Simulation summary

With r2SCAN-D4//ωB97X-D3(BJ), we obtain for the gas-phase dissociation GaMe2(CH2tBu) → GaMe(CH2tBu) + CH3 (remark: not checked against measurements) a bond dissociation energy (BDE) at 0 K of 2.95 eV.